First-principles data

We ran r2SCAN+rVV10 on cubic TiBaO3 (Pm-3m) (Pmmm initial structure) and found that its formation energy from the elements is -3.53 eV per atom. In the lab, TiBaO3 (P4mm) shows a formation enthalpy of -1659.8 kJ/mol (298 K).
When AlP3N4 (Imm2) is calculated with PET-OMat-S (machine-learned potential) (remark: doubtful: it includes the strain energy of another functional's geometry), the formation energy from the elements is 0.09 eV per atom.
When NiRu (R-3m) is calculated with revTPSS (remark: doubtful: it includes the strain energy of another functional's geometry), the formation energy from the elements is 0.19 eV per atom.
We ran DFT-PBE on SnPbCsCl5 (Fmmm) and found that its formation energy from the elements is -1.39 eV per atom.
We ran DFT-PBEsol on Ti2W2SeTe7 (P3m1) (remark: doubtful: it includes the strain energy of another functional's geometry) and found that its formation energy from the elements is -0.37 eV per atom.
When Zn2CaSb2 (P-3m1) is calculated with DFT-PBEsol, the formation energy from the elements is -0.43 eV per atom.
When Na6Se2O8FCl (Fm-3m) is calculated with SevenNet-l3i5 (machine-learned potential), the formation energy from the elements is -1.58 eV per atom.
We ran DFT-PBEsol on Cd5MgSe3Te3 (P3m1) and found that its formation energy from the elements is -0.55 eV per atom.
When perovskite NiCaH3 is calculated with DFT (LDA), the formation energy from the elements is -0.67 eV per atom.
We ran PET-OMAD-S (machine-learned potential) on Al6CuAg (P4/mmm) and found that its formation energy from the elements is 0.00 eV per atom.
We ran WC on Cd4CCl4 (I4/mmm) (remark: doubtful: it includes the strain energy of another functional's geometry) and found that its formation energy from the elements is -0.30 eV per atom.
We ran DFT-PBEsol on cubic AlLaO3 and found that its formation energy from the elements is -3.35 eV per atom. In the lab, La2Al2O6 (R-3c) shows a formation enthalpy of -3588 kJ/mol, or -3.7185 eV/atom (298 K).
We ran RPBE on MoWSeTe3 (P-3m1) (remark: doubtful: it includes the strain energy of another functional's geometry) and found that its formation energy from the elements is -0.13 eV per atom.
When Ni2YLaSe6 (P4/mmm) is calculated with DFT (LDA) (remark: doubtful: it includes the strain energy of another functional's geometry), the formation energy from the elements is -0.84 eV per atom.
When AlGaNAs (P3m1) is calculated with DFT-PBEsol, the formation energy from the elements is -0.26 eV per atom.
When VGeSi (F222) is calculated with DFT-PBEsol, the formation energy from the elements is -0.37 eV per atom.